Simulation summary

| crystal | system | method | remark | share of the conduction band edge on Mo [%] | spin splitting of the conduction band edge (minority minus majority) [eV] |
|---|---|---|---|---|---|
| α-Ga$_2$O$_3$ (R-3c) containing 2.6×10²¹ cm⁻³ substitutional Mo on Ga sites (6.25% site fraction) | periodic array of neutral dopants, at the undoped r2SCAN lattice, no spin-orbit coupling | HSE06 on r2SCAN geometries | not checked against measurements | 1.1 | 0.046 |
| Mo_Ga-substituted α-Ga$_2$O$_3$ (R-3c) at an Mo fraction of 1.56% on the Ga site, 6.5×10²⁰ cm⁻³ | periodic array of neutral dopants, at the undoped r2SCAN lattice, no spin-orbit coupling | DFT-r2SCAN | not checked against measurements | 0.3 | 0.012 |